First-principles data

dinickel orthosilicate spinel, P = 20 GPa by HSE06 -> me* 1.26 m_e